interstitial O near the interface of Si4O5N2 on Si(001) (0.1 Å into the amorphous Si4O5N2 from interface 1, bonded to 2 Si at charge 0, bonded to 2 Si at charge -2) was studied in HISS (remark: one site in one model; a metastable level in HSE06; its rebonding leaves an atom further out short of a bond; the same calculation in HSE06 missed its lab check), where its transition level above valence band of Si (-1/-2) equals 1.03 eV.
S_Si close to the SiO₂–Si(001) interface (4.0 Å from interface 1 on the Si side) was studied in TASK (remark: one site in one model; the same calculation in HSE06 missed its lab check), where its transition level above valence band of Si (+1/0) equals 0.78 eV.
O interstitial near the Si(001) interface with HfSiO₄ (interface 2 (lower (001) face of Si, against HfSiO₄), 0.5 Å into the Si, coordinated by 3 Si in charge state +2 and by 2 Si in charge state -2) was studied in HSE06 (remark: one site in one model; a metastable level; its rebonding leaves an atom further out short of a bond; this method missed its lab check), where its transition level above valence band of Si (-1/-2) equals 0.96 eV, its transition level below conduction band of Si (-1/-2) equals 0.16 eV, its transition level above valence band of amorphous HfSiO4 (-1/-2) equals 4.30 eV and its transition level below conduction band of amorphous HfSiO4 (-1/-2) equals 1.60 eV.